- Ga₂STe₂ (#44), neutral S_{Te}, 35-atom supercell, elemental reference states: HSE (remark: doubtful: it includes the strain energy of another functional's geometry) energy of formation -0.4 eV
- Ta5Si3N (P63/mcm), neutral Ta vacancy (8-fold site), 36-atom cell, from the pure elements: GGA-PBEsol energy of formation 1.5 eV
- TaRh2 (P63/mmc), neutral Ta vacancy, 36-atom cell, Rh-rich: GGA-PBEsol energy of formation -1.3 eV
- ScNi₆P₄ (#187), neutral Cᵢ, 33-atom supercell, elemental reference states: GGA-PBEsol energy of formation 2.5 eV
- Zr5Ti3N4 (Pmm2), neutral Ti-on-Zr antisite (site 3 of 4), 36-atom cell, from the pure elements: r2SCAN+D3(BJ) energy of formation -0.1 eV
- Co₄PtNiAl₂ (#12), neutral Vac_{Co} (next to 4 Al, 4 Co, 3 Ni and 1 Pt), 32-atom supercell, elemental reference states: vdW-DF-cx (remark: doubtful: it includes the strain energy of another functional's geometry) energy of formation 1.4 eV
- Ti₃VTe₈ (#166), neutral Va_{Ti}, 24-atom supercell, elemental reference states: r2SCAN+D3(BJ) energy of formation 3.8 eV
- La₂Pd₄Al₃Si (#115), neutral Al_{La}, 30-atom supercell, elemental reference states: r2SCAN+SOC energy of formation 3.2 eV
- BaCa₃Pd₈ (#156), neutral Nᵢ, 36-atom supercell, elemental reference states: vdW-DF3-opt2 (remark: doubtful: it includes the strain energy of another functional's geometry) energy of formation 0.4 eV
- Sc8SiAs3Te4 (R-3m), neutral As vacancy, 32-atom cell, from the pure elements: GGA-PBEsol energy of formation 3.9 eV
- ScTaC₂ (#59), neutral Vac_{Ta}, 32-atom supercell, elemental reference states: vdW-DF-cx (remark: doubtful: it includes the strain energy of another functional's geometry) energy of formation 9.5 eV
- Ca₂Pd₂Cu (#71), neutral Vac_{Ca}, 30-atom supercell, elemental reference states: PET-MAD-S 1.6 (machine-learned potential) energy of formation 2.5 eV
- Co₃AuSb₁₂ (#148), neutral Co_{Sb} (next to 2 Co), 32-atom supercell, elemental reference states: r²SCAN energy of formation 1.7 eV
- La2Pt3AgGe4 (P-4m2), neutral Ge-on-Pt antisite (5-fold site), 30-atom cell, from the pure elements: HSE (remark: doubtful: it includes the strain energy of another functional's geometry) energy of formation 1.8 eV
- CaScS₂ (#166), neutral Vac_{Ca}, 28-atom supercell, elemental reference states: GGA-PBEsol energy of formation 2.0 eV
- Ge₃Si₄ (#119), neutral Vac_{Si} (site 2 of 4), supercell size: 28 atoms, chemical potential limit: Ge-rich: BEEF-vdW (remark: doubtful: it includes the strain energy of another functional's geometry) energy of formation 2.9 eV
- Ga₂AlPAs₂ (#156), neutral Vac_{As} (site 3 of 4), 48-atom supercell, elemental reference states: HSE (remark: doubtful: it includes the strain energy of another functional's geometry) energy of formation 4.3 eV
- IrIn₅ (#51), neutral Vac_{In} (site 1 of 4), supercell size: 24 atoms, chemical potential limit: In-rich: GGA-PBEsol energy of formation 1.2 eV
- Cd₅S₃Se₂ (#71), neutral Vac_{S} (site 1 of 2), 30-atom supercell, elemental reference states: HSE (remark: doubtful: it includes the strain energy of another functional's geometry) energy of formation 2.7 eV
- CsRbCa₂Bi₂ (#99), neutral Vac_{Bi} (site 1 of 2), 24-atom supercell, elemental reference states: r²SCAN energy of formation 3.8 eV
- GeSb₂S₄ (#160), neutral Vac_{S} (site 1 of 4), 28-atom supercell, elemental reference states: r²SCAN (remark: doubtful: it includes the strain energy of another functional's geometry) energy of formation 1.5 eV
- Hf₄Mn (#87), neutral Vac_{Hf}, supercell size: 25 atoms, chemical potential limit: Hf-rich: HSE (remark: doubtful: it includes the strain energy of another functional's geometry) energy of formation 2.9 eV
- Hf₂S₃Se (#11), neutral Hᵢ, 24-atom supercell, elemental reference states: GGA-PBEsol (remark: doubtful: it includes the strain energy of another functional's geometry) energy of formation 0.6 eV
- CdZn₅S₅Se (#8), neutral Vac_{S} (site 1 of 5), 36-atom supercell, elemental reference states: HSE (remark: doubtful: it includes the strain energy of another functional's geometry) energy of formation 3.2 eV